Computed values

low-density amorphous InGaZnO4 (5.53 g/cm³), O atom (neighbours Ga at 1.90 Å (which has 4 O), Ga at 1.94 Å (5 O), Zn at 1.99 Å (4 O), In at 2.24 Å (6 O)), defect-free quenched configuration #1, spectral broadening 1 eV, measured ZnO peak used as the energy calibration standard; r²SCAN with a full core hole (remark: not checked against measurements; a learned potential made the glass); X-ray absorption cross-section σ at O K-edge peak 1 of 2 0.86 Mb; O K-edge XAS peak cross-section (peak 2 of 2) 1.14 Mb